hydroxylated monoclinic ZrO2(-111), with 4.5 bridging OH per nm², carrying the product of O-H* + MoCp2H2 → O-MoH2(C5H5)* + CpH, reaction MoH2(C5H5)* + H2 → MoH3* + CpH, lateral cell area: 1.33 nm² by r2SCAN+rVV10 → d(Mo–H) of the new bond in the product 1.77 Å